Computed values

Compound  Case  Theory  Remark  ⁶⁷Zn quadrupolar coupling constant C_Q [MHz]  Electric-field-gradient (EFG) asymmetry η
low-density amorphous InGaZnO4 (4.75 g/cm³)  Zn atom (bonded to 4 O; 3.31 Å from the defect) at interstitial H (charge +1; as a hydroxyl; nearest metals Ga at 2.4 Å, In at 2.6 Å, Zn at 2.8 Å, Ga at 3.2 Å and Zn at 3.3 Å)  r2SCAN  such values missed their lab check; a learned potential made the glass  20.4  0.78